Simulation summary

Within r2SCAN, ScPt5Ga (space group P4/mmm) is found to have a number of electrons in occupied 3d states per Sc atom of 1.8, a band center ε_3d − EF of occupied Sc states of -2.85 eV, a number of electrons in occupied 5d states per Pt atom of 9.0, a band center ε_5d − EF of occupied Pt states of -3.02 eV, a number of electrons in occupied 4s states per Ga atom of 1.2 and a band center ε_4s − EF of occupied Ga states of -7.26 eV.
Within r2SCAN, PtAu2Sn4 (space group C2/m) is found to have a number of electrons in occupied 5p states per Sn atom of 2.5 and a band center ε_5p − EF of occupied Sn states of -3.72 eV.
Within r2SCAN, LaPdIn2 (space group Cmcm) is found to have a number of electrons in occupied 5d states per La atom of 2.1, a band center ε_5d − EF of occupied La states of -2.26 eV, a number of electrons in occupied 4f states per La atom of 0.2, a band center ε_4f − EF of occupied La states of -1.70 eV, a number of electrons in occupied 4d states per Pd atom of 9.3 and a band center ε_4d − EF of occupied Pd states of -3.22 eV.
PbCd(CO3)2 (space group R-3) was studied in r2SCAN, where its number of electrons in occupied 6s states per Pb atom equals 2.0, its normalized first moment of the occupied Pb 6s projected density of states about the VBM equals -5.29 eV, its number of electrons in occupied 6p states per Pb atom equals 0.8, its normalized first moment of the occupied Pb 6p projected density of states about the VBM equals -4.15 eV, its number of electrons in occupied 4d states per Cd atom equals 10 and its normalized first moment of the occupied Cd 4d projected density of states about the VBM equals -6.39 eV.
DyPt2Ge2 (space group I4/mmm) was studied in r2SCAN, where its number of electrons in occupied 4p states per Ge atom equals 2.9 and its band center ε_4p − EF of occupied Ge states equals -4.35 eV.
Within r2SCAN, Ti6Sn2Sb (space group P-62m) is found to have a number of electrons in occupied 5s states per Sb atom of 1.5, a band center ε_5s − EF of occupied Sb states of -10.76 eV, a number of electrons in occupied 5p states per Sb atom of 3.8 and a band center ε_5p − EF of occupied Sb states of -4.06 eV.
Within r2SCAN, La2Zn3Al (space group Imm2) is found to have a number of electrons in occupied 3p states per Al atom of 2.7 and a band center ε_3p − EF of occupied Al states of -1.62 eV.
Ba4PdCu (space group P2/m) was studied in r2SCAN+rVV10, where its number of electrons in occupied 5p states per Ba atom equals 6.0, its band center ε_5p − EF of occupied Ba states equals -14.39 eV, its number of electrons in occupied 4d states per Pd atom equals 9.7, its band center ε_4d − EF of occupied Pd states equals -3.07 eV, its number of electrons in occupied 3d states per Cu atom equals 9.9 and its band center ε_3d − EF of occupied Cu states equals -3.08 eV.
Zr5Si3P (space group P6_3/mcm) was studied in r2SCAN, where its number of electrons in occupied 4d states per Zr atom equals 3.2, its band center ε_4d − EF of occupied Zr states equals -2.19 eV, its number of electrons in occupied 3p states per Si atom equals 3.0, its band center ε_3p − EF of occupied Si states equals -2.62 eV, its number of electrons in occupied 3p states per P atom equals 3.5 and its band center ε_3p − EF of occupied P states equals -4.09 eV.
CuAu4ZnAl2 (space group R-3m) was studied in r2SCAN, where its number of electrons in occupied 3p states per Al atom equals 2.8 and its band center ε_3p − EF of occupied Al states equals -4.56 eV.
Within r2SCAN, Ba3InHf2O9 (space group P-3m1) is found to have a number of electrons in occupied 5d states per Hf atom of 1.8, a band center ε_5d − EF of occupied Hf states of -2.59 eV, a number of electrons in occupied 2p states per O atom of 5.1 and a band center ε_2p − EF of occupied O states of -1.55 eV.
Ag2AuZn7 (space group Cm) was studied in r2SCAN, where its number of electrons in occupied 4d states per Ag atom equals 9.9, its band center ε_4d − EF of occupied Ag states equals -5.36 eV, its number of electrons in occupied 5d states per Au atom equals 9.8, its band center ε_5d − EF of occupied Au states equals -5.16 eV, its number of electrons in occupied 3d states per Zn atom equals 10 and its band center ε_3d − EF of occupied Zn states equals -7.80 eV.
Within r2SCAN+rVV10, Rb5GaAs2 (space group R-3m) is found to have a number of electrons in occupied 4p states per Rb atom of 6.0, a band center ε_4p − EF of occupied Rb states of -13.52 eV, a number of electrons in occupied 4s states per Ga atom of 1.2, a band center ε_4s − EF of occupied Ga states of -7.79 eV, a number of electrons in occupied 4p states per Ga atom of 2.1 and a number of electrons in occupied 4s states per As atom of 1.7.
Within r2SCAN, Pt6Zn5Ge (space group Immm) is found to have a number of electrons in occupied 4p states per Ge atom of 3.1 and a band center ε_4p − EF of occupied Ge states of -5.37 eV.
Within r2SCAN, LiInP2O7 (space group P2_1) is found to have a number of electrons in occupied 5s states per In atom of 0.5, a normalized first moment of the occupied In 5s projected density of states about the VBM of -6.14 eV, a number of electrons in occupied 5p states per In atom of 0.7, a normalized first moment of the occupied In 5p projected density of states about the VBM of -4.52 eV, a number of electrons in occupied 3p states per P atom of 1.1 and a normalized first moment of the occupied P 3p projected density of states about the VBM of -5.01 eV.
Ho2CuB4O10 (space group P2_1/c) was studied in r2SCAN+U, where its number of electrons in occupied 2p states per O atom equals 4.9 and its normalized first moment of the occupied O 2p projected density of states about the VBM equals -3.43 eV.
C12H17NO4S (space group P21) was studied in r2SCAN+rVV10, where its number of electrons in occupied 2p states per C atom equals 2.8, its normalized first moment of the occupied C 2p projected density of states about the VBM equals -4.81 eV, its number of electrons in occupied 1s states per H atom equals 0.7, its normalized first moment of the occupied H 1s projected density of states about the VBM equals -5.25 eV, its number of electrons in occupied 2p states per O atom equals 4.6 and its normalized first moment of the occupied O 2p projected density of states about the VBM equals -3.82 eV.
Within r2SCAN, LaY5Ag6 (space group Cmmm) is found to have a number of electrons in occupied 5d states per La atom of 2.5, a band center ε_5d − EF of occupied La states of -1.84 eV, a number of electrons in occupied 4f states per La atom of 0.2, a band center ε_4f − EF of occupied La states of -1.65 eV, a number of electrons in occupied 4d states per Y atom of 2.1 and a band center ε_4d − EF of occupied Y states of -1.87 eV.
DyCdInCl6 (space group P-31c) was studied in r2SCAN+rVV10, where its number of electrons in occupied 5d states per Dy atom equals 1.6, its number of electrons in occupied 4d states per Cd atom equals 10, its normalized first moment of the occupied Cd 4d projected density of states about the VBM equals -7.83 eV, its number of electrons in occupied 5s states per In atom equals 2.0, its normalized first moment of the occupied In 5s projected density of states about the VBM equals -1.71 eV and its number of electrons in occupied 5p states per In atom equals 0.7.
BaTbMn2O6 (space group Cmmm) was studied in r2SCAN+U, where its number of electrons in occupied 5p states per Ba atom equals 5.9, its band center ε_5p − EF of occupied Ba states equals -11.27 eV, its number of electrons in occupied 5d states per Tb atom equals 1.1, its band center ε_5d − EF of occupied Tb states equals -3.91 eV, its number of electrons in occupied 3d states per Mn atom equals 4.9 and its band center ε_3d − EF of occupied Mn states equals -4.47 eV.
SrC8 (space group Fddd) was studied in r2SCAN, where its number of electrons in occupied 2p states per C atom equals 3.0 and its band center ε_2p − EF of occupied C states equals -7.84 eV.
InSn2S3 (space group Immm) was studied in r2SCAN, where its number of electrons in occupied 3p states per S atom equals 4.6 and its band center ε_3p − EF of occupied S states equals -3.87 eV.
Cs2Zn(SO4)2·6H2O (space group P2_1/c) was studied in r2SCAN, where its number of electrons in occupied 5p states per Cs atom equals 6.0, its normalized first moment of the occupied Cs 5p projected density of states about the VBM equals -5.72 eV, its number of electrons in occupied 3d states per Zn atom equals 10, its normalized first moment of the occupied Zn 3d projected density of states about the VBM equals -3.44 eV, its number of electrons in occupied 1s states per H atom equals 0.4 and its normalized first moment of the occupied H 1s projected density of states about the VBM equals -6.98 eV.
KPr(SeO4)2 (space group P2_1/c) was studied in r2SCAN, where its number of electrons in occupied 2p states per O atom equals 4.9 and its normalized first moment of the occupied O 2p projected density of states about the VBM equals -1.99 eV.